DFT results

Crystal & Symmetry & Case & measured & Theory & Remark & Result \\
\hline
B2 CaHg & - & - & - & r2SCAN+rVV10 & - & net magnetization 0.00 μ_B/atom \\
BeGeSb$_2$ & I$\bar{4}$2d, no. 122 & - & - & derived from AMSET without the carriers' screening of phonons (r2SCAN's bands fitted to HSE06's, with spin-orbit coupling), and from the phonons' Boltzmann equation (r2SCAN+rVV10) & - & maximum n-type thermoelectric figure of merit at 600 K (κ$_L$ scaled from 300 K) 0.2 \\
Na2VO2F & C2/m & temperature: 300 & - & Boltzmann equation in r2SCAN+U & - & mean fractional phonon linewidth ⟨Γ/ω⟩ at T = 300 K from r²SCAN+U 2.0 %; coherence fraction κ$_C$/κ$_L$ at 300 K (r2SCAN+U, BTE) 4.43 % \\
Mg2Zn5Al2(Br2Cl)2(OH)14F4 & P-1 & - & - & HSE06 & - & calculated band gap E$_g$ 3.19 eV \\
AlHf4N3 & P63/mmc & (10-12) surface & - & r2SCAN & - & E$_{surf}$ 2.10 J/m2 \\
Rb$_2$Zn$_2$Sb$_2$I & I4/mmm, no. 139 & - & - & r2SCAN & - & net magnetization 0.00 μ_B/atom \\
TlPb6NiSbSi6O21 & R-3 & - & - & r2SCAN & the magnetic order is undecided & maximum atomic magnetic moment μ$_{max}$ 1.63 μB; saturation magnetization 0.04 T; energy gain of the FM state over the most stable alternative spin configuration 0.0 meV per magnetic atom \\
BiGeAsO$_6$ & P312, no. 149 & - & - & r2SCAN & - & net magnetization 0.00 μ_B/atom \\
Rb$_4$Pd$_2$PoSe$_2$S & Pmm2, no. 25 & - & - & vdW-DF3-opt2 & - & formation energy -0.84 eV per atom \\
LuBiCl$_6$ & C2, no. 5 & - & - & PBEsol & - & bulk modulus B 6 GPa \\
CaDyTiNbO$_4$N$_2$ & Pm, no. 6 & - & - & r2SCAN with the gap of HSE06, with independent particles & - & k (film, λ = 193 nm) 1.20; thin-film refractive index (n) at λ = 193 nm 2.14 \\
As$_2$O$_2$S & P2$_1$/c, no. 14 & - & - & HSE06 & - & calculated direct band gap 3.73 eV \\
ScAl$_3$N$_4$ & P3m1, no. 156 & - & - & r2SCAN & - & ρ 3.46 g/cc; decomposition energy ΔE$_d$ (compound minus competing phases) 128 meV/atom; energy of cohesion 5.88 eV per atom \\
Mo$_7$N$_8$ & P2/m, no. 10 & - & - & r2SCAN & - & formation energy -0.53 eV per atom \\
Li$_2$Ti$_3$Pd$_2$AuIn$_3$ & I$\bar{4}$m2, no. 119 & (103)-oriented surface & - & r2SCAN & may be polar & E$_{surf}$ 1.48 J/m2 \\
Be$_3$BrCl$_5$ & Pna2$_1$, no. 33 & - & - & HSE06+D3 & - & highest Γ-point phonon frequency without LO–TO splitting (HSE06) 711 1/cm; relative contribution of the most intense peak to the total infrared intensity at the HSE06 level 56 %; HSE06 I$_{IR}$ of the most intense line 1768 km/mol per formula unit; total IR intensity per unit volume (HSE06) 15.55 km/mol per Å³; HSE06 frequency of the most intense IR mode 502 1/cm \\
KSe2 & Cmc21 & - & - & r2SCAN+rVV10 & - & shear modulus μ 8 GPa; elastic modulus 19 GPa \\
LaZn$_2$Al$_2$ & I4/mmm, no. 139 & spin-orbit: if heavy & - & phonons alone in r2SCAN, at 300 K & - & phonon-limited electrical resistivity at 300 K (r2SCAN, including any spin-orbit correction) 13.80 μΩ·cm; electron λ$_{mfp}$(300 K) 13.4 nm \\
α-ThSiO$_4$ & - & - & formation enthalpy -2117.5 kJ/mol (thorite, 298.15 K) & r2SCAN & - & formation energy -3.63 eV per atom \\
SiSeS & P3$_2$21, no. 154 & - & SiSeS (phase not stated): density 2.63 g/cm³ (orthorhombic, shock-synthesised) & r2SCAN & - & ρ 1.95 g/cc; decomposition energy ΔE$_d$ (compound minus competing phases) 31 meV/atom; energy of cohesion 3.99 eV per atom \\
AcVO$_4$ & P2$_1$/c, no. 14 & temperature: 600, mass of: Ac, mass: 138.9 & - & Boltzmann equation in r2SCAN+U, with Ac's mass set to 138.9 & - & directionally averaged κ$_L$ at 600 K from the r2SCAN+U phonon BTE with one element's mass altered 1.58 W/(m K); largest principal value of the r2SCAN+U BTE lattice thermal conductivity tensor at 600 K after mass substitution on one element 1.83 W/(m K); lowest directional κ$_L$ at 600 K (r2SCAN+U, phonon BTE, one element's mass altered) 1.42 W/(m K); max/min anisotropy of κ$_{lat}$ at 600 K from the r2SCAN+U phonon BTE with mass substitution on one element 1.29; directionally averaged lattice thermal conductivity of the isotopically pure crystal at 600 K from the Boltzmann transport equation using r²SCAN+U, with an altered atomic mass for one element 1.58 W/(m K); mean relative phonon linewidth at 600 K (BTE, r2SCAN+U, one element's mass changed) 5.34 % \\
Zr$_2$TiS$_3$Cl$_3$ & Pmmn, no. 59 & - & - & r2SCAN+rVV10 & - & shear modulus μ 28 GPa; elastic modulus 67 GPa \\
Mg3CdSb8 & C222 & temperature: 300 & - & r2SCAN+rVV10 & - & largest principal value of the r2SCAN BTE lattice thermal conductivity tensor at 300 K 2.61 W/(m K); mean κ$_{lat}$ at 300 K with no phonon–isotope scattering (r2SCAN phonon BTE) 2.14 W/(m K); r2SCAN BTE 4ph share of heat-carrying phonon scattering at T = 300 K 11.7 %; r2SCAN BTE mean free path Λ$_{50}$ at 50% thermal conductivity accumulation at 300 K 59.3 nm; r2SCAN-BTE κ$_l$ ∥ a at 300 K 2.15 W/(m K); lattice contribution to the thermal conductivity along b at 300 K (Boltzmann transport, r2SCAN meta-GGA) 1.59 W/(m K) \\
MgThV$_2$O$_8$ & Pc, no. 7 & - & - & r2SCAN+U & - & atomic volume 13.6 Å3/atom \\
Sc$_2$MoC$_3$ & P$\bar{3}$m1, no. 164 & - & - & r2SCAN & - & shear modulus μ 134 GPa; elastic modulus 334 GPa \\
LiZnGe & P$\bar{6}$m2, no. 187 & (0001)-oriented surface & - & r2SCAN & - & E$_{surf}$ 0.48 J/m2 \\
CaIn$_2$O$_4$ & Fd$\bar{3}$m, no. 227 & - & - & r2SCAN & - & net magnetization 0.00 μ_B/atom \\
CuGaSi$_2$As$_4$ & Pc, no. 7 & - & - & HSE06 & - & calculated direct band gap 1.28 eV; ρ 4.79 g/cc; decomposition energy ΔE$_d$ (compound minus competing phases) 9 meV/atom \\
WRe & P4/nmm, no. 129 & (113)-oriented surface & - & r2SCAN & - & E$_{surf}$ 3.49 J/m2 \\
trirutile LiFe$_2$F$_6$ & P4$_2$nm, no. 102 & - & - & r2SCAN+U & - & shear modulus μ 35 GPa; elastic modulus 91 GPa \\
In$_2$TiSe$_5$ & P$\bar{1}$, no. 2 & (001)-oriented surface & - & r2SCAN+rVV10 & - & ionization potential (IP) 6.03 eV \\
cristobalite-type BAsO$_4$ & - & temperature: 300 & - & Boltzmann equation in r2SCAN & - & lattice thermal conductivity (κ$_{xx}$ + κ$_{yy}$ + κ$_{zz}$)/3 at 300 K (r2SCAN, BTE) 42.59 W/(m K); minimum over directions of the r2SCAN lattice thermal conductivity (LTC) at 300 K 37.5 W/(m K); ratio of κ$_L$ in the most conductive direction to that in the least conductive at 300 K (Boltzmann transport, r²SCAN) 1.20; ⟨Γ/ω⟩ (phonon BTE, r2SCAN, 300 K) 0.69 %; Wigner coherence term as a fraction of the total lattice thermal conductivity at 300 K (r2SCAN, Boltzmann transport) 0.23 % \\